compound, space group, case, method, result
LaMnRuP₂ (100) surface, I4̄m2, 8.0 Å thick layer, hybrid DFT (HSE06), D(E) averaged from about 0.2 eV below to about 0.2 eV above E_F 0.281 states/eV per atom; spin polarisation near the Fermi level 9.13 %; largest local magnetic moment (spin contribution) 3.575 μB
CaRhCoP₂ (100) surface, I4̄m2, 5.8 Å thick layer, DFT (r2SCAN), D(E) averaged from about 0.2 eV below to about 0.2 eV above E_F 0.484 states/eV per atom; largest local magnetic moment (spin contribution) 0.099 μB
Ti₅Si, Cmmm, -, HISS, D(E) averaged from about 0.2 eV below to about 0.2 eV above E_F 0.525 states/eV per atom
Be₂Zr (112̄0) surface, P6/mmm, 9.5 Å thick layer, DFT-PBEsol, D(E) averaged from about 0.2 eV below to about 0.2 eV above E_F 0.977 states/eV per atom